Computed values

Crystal & Case & Functional & Remark & Mean Br-Si ICOHP (added Br bonded to 1 Si) [eV] & Mean Br-Si bond order ICOBI (added Br bonded to 1 Si) \\
\hline
initially clean β-Si$_3$N$_4$(10$\bar{1}$0) with 0.8 N/nm² replaced by Br (3 Br per N) & cell area 1.32 nm² & r²SCAN+rVV10 & a rebuilt layer, which a real surface needn't reach; from a provisional projection & -7.05 & 0.92 \\